First-principles data

| compound | space group | functional | remark | magnetization M [Bohr magnetons per atom] |
|---|---|---|---|---|
| Cl4 Ge1 H12 S12 Zn7 | C2, monoclinic | DFT-r2SCAN | - | 0.00 |
| Ca8 Ge15 O40 Os1 | Pm, monoclinic | r²SCANh | the magnetic order is undecided | 0.03 |
| O6 Pa1 Ra2 Sc1 | Fm-3m, cubic | DFT-r2SCAN | - | 0.00 |
| Hf9 Mg6 N16 | C2/m, monoclinic | DFT-HSE06 | - | 0.00 |
| rubidium silicate (Rb2SiO3) | Cmcm, orthorhombic | DFT-r2SCAN | - | 0.00 |
| Al9 Co2 | P21/c, monoclinic | DFT-r2SCAN | - | 0.00 |
| HfFe8Si4 | Immm | DFT-r2SCAN | - | 0.00 |
| Gd2Ge2O7 | Fd-3m | DFT-HSE06 | - | 0.00 |
| N4 Sc3 Zr2 | R-3m, rhombohedral | DFT-r2SCAN | - | 0.00 |
| Mg2 O4 Pb1 | Pnma, orthorhombic | DFT-r2SCAN | - | 0.00 |
| Ba1 Ge1 N2 | I-42d, tetragonal | HSE06+D3 | - | 0.00 |
| Hf3 Li8 N8 Ti1 | Pm, monoclinic | DFT-r2SCAN | - | 0.00 |